DFT results

Formula & Space group & Method & Second-largest principal plasma energy ħω_p as a fraction of the largest & Solar absorptivity of a planar surface [%] & Visible light transmission (VLT) at 10 nm film thickness [%] & LSPR quality factor −ε′/ε″ (λ = 633 nm) & 633 nm reflectivity [%] & Reflectivity difference ΔR between polarisations at λ = 633 nm [points] \\
\hline
TiTa5C6 & C2/m & r2SCAN & 0.99 & 36 & 49 & 0.63 & 57 & 1 \\